DFT results

[r2SCAN + T-matrix and Boltzmann transport] zincblende SiC, Ti_Si, 1e20 neutral defects per cm³ at 300 K, in the relaxation time approximation (remark: this method missed its lab check; may not be converged in the phonon mesh): frequency below which phonons contribute 50% of κL = 3.1 THz, phonon mean-free-path threshold below which 50% of heat conduction occurs = 1000 nm
[HSE06 on r2SCAN geometries] In-Ga-O in the amorphous phase (In:Ga at. ratio 3:1), O atom (bonded to 4 In; 3.35 Å from the defect) at an O vacancy (charge +2; the missing O was bonded to 4 In and 1 Ga; nearest metals Ga at 2.2 Å, In at 2.2 Å, In at 2.4 Å, In at 2.5 Å and In at 2.6 Å) (remark: such values missed their lab check; a learned potential made the glass; includes a lasting rearrangement of the glass): ¹⁷O quadrupolar coupling constant C_Q = -1.85 MHz
[r2SCAN ΔSCF on HSE06 geometries] amorphous HfO₂ film on amorphous InGaZn₄O₇, Ga atom (bonded to 3 O at 1.83 to 1.92 Å and 1 N at 1.91 Å; bonded to the added N; 0.5 Å into the amorphous InGaZn4O7 from the interface) at an O vacancy with added NH (charge 0; 1.2 Å into the amorphous InGaZn4O7 from the interface) in a stack (remark: atoms' shifts narrowly missed their lab check; one small model of the interface): defect-induced shift in the Ga 2p binding energy of the same atom = -0.14 eV
[ωB97M-V//ωB97X-D3(BJ)] reaction NbF₄(NCO)⁺(g) → NbF₄⁺(g) + NCO(g) (remark: not checked against measurements): fragmentation energy at 0 K = 1.25 eV